DFT results

When carbon dioxide-I is calculated with HSE06+D3 (remark: doubtful: the result may have an error that comes from the set-up or the analysis), the C11 is 0.77 GPa and the C12 is -1.62 GPa. We ran GGA-PBEsol on tetragonal CaTiN₂ (I-42d) (remark: doubtful: the cell is unstable against strain in DFT) and found that its C11 is 254.9 GPa, its C12 is 77.66 GPa, its C13 is 97.62 GPa, its C33 is 81.53 GPa and its C44 is 63.23 GPa. When tetragonal Ca₂AsH (P4/nmm) (on the lattice of Ca2SbH) is calculated with PET-OMat-S (machine-learned potential), the C11 is 28.01 GPa, the C12 is 40.43 GPa, the C13 is 9.02 GPa, the C33 is 64.10 GPa and the C44 is 17.57 GPa. When tetragonal KAu₂P (I-42d) is calculated with MACE-MPA-0 (machine-learned potential) (remark: doubtful), the C11 is 27.90 GPa, the C12 is 19.62 GPa, the C13 is 43.61 GPa, the C33 is 111.1 GPa and the C44 is 1.19 GPa. We ran PET-OMat-S (machine-learned potential) on trigonal Au₃CoIn₂ (P3m1) and found that its C11 is 77.23 GPa, its C12 is 79.76 GPa, its C13 is 91.15 GPa, its C33 is 149.3 GPa and its C44 is 28.79 GPa. We ran MACE-MPA-0 (machine-learned potential) on Pb2SeTe (P3m1) and found that its C11 is 29.12 GPa, its C12 is 34.58 GPa, its C13 is 11.54 GPa, its C33 is 45.71 GPa and its C44 is 6.29 GPa. When Zr3Pd5 (P4/mmm) (on the lattice of Ti3Pd5) is calculated with PET-OMAD-S (machine-learned potential), the C11 is 302.2 GPa, the C12 is 304.0 GPa, the C13 is 222.2 GPa, the C33 is 372.5 GPa and the C44 is 88.27 GPa. We ran HSE06 hybrid DFT on cubic TiMn₄Mo (F-43m) and found that its C11 is 225.3 GPa, its C12 is 313.9 GPa and its C44 is 99.20 GPa. We ran GGA-PBEsol on cubic MnPtCoSn (F-43m) (remark: doubtful: the cell is unstable against strain in DFT) and found that its C11 is 123.0 GPa, its C12 is 197.9 GPa and its C44 is 81.18 GPa. We ran HSE06 hybrid DFT on trigonal Ba₂BO₃Br (P321) (remark: doubtful: the cell is unstable against strain in DFT) and found that its C11 is 32.63 GPa, its C12 is 41.53 GPa, its C13 is 9.19 GPa, its C33 is 26.50 GPa and its C44 is 2.60 GPa. When NbCu2Co (P4/mmm) is calculated with HSE06 hybrid DFT (remark: doubtful: the cell is unstable against strain in DFT), the C11 is 205.2 GPa, the C12 is 272.9 GPa, the C13 is 109.6 GPa, the C33 is 241.0 GPa and the C44 is 40.71 GPa. When cubic PtIn₄ (Im-3m) is calculated with HSEsol, the C11 is 112.9 GPa, the C12 is 55.52 GPa and the C44 is 26.41 GPa. When tetragonal RbAuC₂ (P4₂/mmc) is calculated with GGA-PBEsol, the C11 is 216.2 GPa, the C12 is 2.16 GPa, the C13 is 5.31 GPa, the C33 is 12.99 GPa and the C44 is 0.99 GPa. We ran PET-OMAD-S (machine-learned potential) on Li2PbSi (F-43m) and found that its C11 is 10.99 GPa, its C12 is 45.25 GPa and its C44 is -9.55 GPa. We ran AM05 on rhombohedral SrNiBr₆ (R-3) and found that its C11 is 43.63 GPa, its C12 is 28.94 GPa, its C13 is 26.30 GPa, its C33 is 48.69 GPa and its C44 is 7.33 GPa. When cubic LaPb (Pm-3m) is calculated with BEEF-vdW (remark: doubtful: the cell is unstable against strain in DFT), the C11 is 1.70 GPa, the C12 is 65.30 GPa and the C44 is -9.90 GPa. We ran PET-OMat-S (machine-learned potential) on hexagonal Pd₅Si (P-62m) and found that its C11 is 173.1 GPa, its C12 is 203.0 GPa, its C13 is 142.4 GPa, its C33 is 247.3 GPa and its C44 is -5.02 GPa. We ran GGA-PBEsol on rhombohedral TiNb₂Pt₄Al (R-3m) (remark: doubtful: the cell is unstable against strain in DFT) and found that its C11 is 301.8 GPa, its C12 is 238.2 GPa, its C13 is 121.7 GPa, its C33 is 351.1 GPa and its C44 is 28.46 GPa. We ran PET-OMat-S (machine-learned potential) on cubic Ba₂SrCoSe₆ (Fm-3m) and found that its C11 is 77.03 GPa, its C12 is 23.83 GPa and its C44 is -2.39 GPa. When hexagonal ZrV₂ (P6/mmm) is calculated with r2SCAN meta-GGA (remark: doubtful: the cell is unstable against strain in DFT), the C11 is 132.6 GPa, the C12 is 187.6 GPa, the C13 is 108.5 GPa, the C33 is 150.2 GPa and the C44 is 3.42 GPa. We ran PET-OMat-S (machine-learned potential) on tetragonal NbW₂Co₄ (I4mm) and found that its C11 is 183.2 GPa, its C12 is 261.9 GPa, its C13 is 152.3 GPa, its C33 is 307.2 GPa and its C44 is 68.66 GPa. We ran SevenNet-0 (machine-learned potential) on hexagonal V₅Ta (P-62m) and found that its C11 is 165.7 GPa, its C12 is 230.6 GPa, its C13 is 162.4 GPa, its C33 is 201.0 GPa and its C44 is 8.70 GPa. We ran vdW-DF2 on rhombohedral HfSeBr₂ (R3m) (remark: doubtful: the cell is unstable against strain in DFT) and found that its C11 is 27.10 GPa, its C12 is 46.29 GPa, its C13 is 8.96 GPa, its C33 is 17.05 GPa and its C44 is 8.02 GPa. We ran SevenNet-0 (machine-learned potential) on rhombohedral TlVF₆ (R-3) (on the lattice of TlCrF6) and found that its C11 is 21.68 GPa, its C12 is 9.17 GPa, its C13 is 12.50 GPa, its C33 is 29.63 GPa and its C44 is 11.55 GPa.